Simulation summary

formula & symmetry & system & theory & remark & result & observed \\
\hline
Ru2NiSi6 & #139 & constrained to the Co2NiSi6 lattice & r²SCAN & - & DOS within ~0.2 eV of E_F 0.381 states/eV per atom & - \\
Sr2NbTiO6 & #123 & +3% equibiaxial strain in (001) & GGA-PBEsol & - & DOS within ~0.2 eV of E_F 0.217 states/eV per atom; energy relative to the unstrained structure 26.66 meV per atom; average in-plane stress (tensile positive) 10.67 GPa & - \\
MoPtNi & #44 & uniaxial ε_[001] = +2%, ε_⊥ = 0 & GGA-PBEsol & - & DOS within ~0.2 eV of E_F 0.688 states/eV per atom; average v_F 4.118 10⁵ m/s; energy relative to the unstrained structure 7.511 meV per atom; uniaxial stress (tension positive) 8.924 GPa & - \\
AgMgAuSn & F-43m & - & GGA-PBEsol & - & DOS within ~0.2 eV of E_F 0.307 states/eV per atom; average v_F 8.836 10⁵ m/s & - \\
HfTiNb2C2N2 & #156 & - & GGA-PBEsol & - & DOS within ~0.2 eV of E_F 0.236 states/eV per atom & - \\
Hg2Sb2Te5 & P-3m1 & -2% biaxial strain in the (0001) plane & LDA & doubtful & DOS within ~0.2 eV of E_F 0.286 states/eV per atom & - \\
IrPtP2F2 & P3m1 & at 1.5 GPa & LDA (VWN) & - & DOS within ~0.2 eV of E_F 0.552 states/eV per atom & - \\
MoVS2Se2 & P3m1 & - & r2SCAN+rVV10 & doubtful: the average over energy may be far from the value at the Fermi level itself, and can even change the other way & DOS within ~0.2 eV of E_F 0.132 states/eV per atom; spin polarization near E_F -47.98 % & - \\
Cu4PdNiSn2 & #25 & -1% equibiaxial strain in (001) & GGA-PBE & - & DOS within ~0.2 eV of E_F 0.385 states/eV per atom & - \\
Hf3ZrN4 & Pm-3m & - & GGA-PBEsol & - & DOS within ~0.2 eV of E_F 0.311 states/eV per atom; Hill-averaged shear modulus G_H 168.0 GPa; isotropic Young's modulus in the Voigt–Reuss–Hill (VRH) scheme 420.5 GPa; elastic constant C11 636.1 GPa; elastic constant C12 104.7 GPa; elastic constant C44 122.5 GPa & - \\
IrCo3 & #187 & +2% equibiaxial strain in (0001) & GGA-PBEsol & - & DOS within ~0.2 eV of E_F 1.294 states/eV per atom; average v_F 2.560 10⁵ m/s; spin polarization near E_F -3.64 %; maximum local spin moment 1.683 μB; energy relative to the unstrained structure 15.54 meV per atom; average in-plane stress (tensile positive) 10.02 GPa & - \\
hexagonal TaB2 & - & - & GGA-PBE & - & DOS within ~0.2 eV of E_F 0.354 states/eV per atom; average v_F 8.461 10⁵ m/s & - \\
MnTe & #194 & -1.2% equibiaxial strain in (0001) & r²SCAN & - & DOS within ~0.2 eV of E_F 0.985 states/eV per atom; average v_F 2.828 10⁵ m/s; spin polarization near E_F -45.36 %; maximum local spin moment 3.075 μB & unstrained MnTe (NiAs type, P63/mmc): ordered moment 5 μB (for Mn) \\
Ru2Ge3 & #164 & - & GGA-PBEsol & - & DOS within ~0.2 eV of E_F 0.532 states/eV per atom & - \\
Sr2Co2O5 & #123 & treated as non-magnetic & GGA-PBE & - & DOS within ~0.2 eV of E_F 1.761 states/eV per atom; total energy with respect to the ferromagnetically initialised solution 578.9 meV per Co atom & - \\
In2Sb2SeTe5 & #8 & - & LDA & doubtful & DOS within ~0.2 eV of E_F 0.210 states/eV per atom & - \\
Sn2CSi & #115 & - & LDA & - & DOS within ~0.2 eV of E_F 0.109 states/eV per atom & - \\
Ru3Ir & #25 & - & LDA & - & DOS within ~0.2 eV of E_F 0.787 states/eV per atom; average v_F 5.968 10⁵ m/s & - \\
rutile WO2 & - & - & AM05 & - & DOS within ~0.2 eV of E_F 0.291 states/eV per atom & - \\
CoTe & #194 & - & LDA & doubtful & DOS within ~0.2 eV of E_F 0.836 states/eV per atom; average v_F 3.210 10⁵ m/s & - \\
IrNiSi & #216 & - & WC & - & DOS within ~0.2 eV of E_F 0.866 states/eV per atom; average v_F 3.489 10⁵ m/s & - \\
ReSTe & #160 & - & r2SCAN+D3(BJ) & - & DOS within ~0.2 eV of E_F 0.748 states/eV per atom; average v_F 3.126 10⁵ m/s & - \\
Ag2InSn & #156 & +1.6% equibiaxial strain in (0001) & r²SCAN & doubtful & DOS within ~0.2 eV of E_F 0.351 states/eV per atom & - \\
SiPdGe & #129 & - & GGA-PBE & - & DOS within ~0.2 eV of E_F 0.604 states/eV per atom & - \\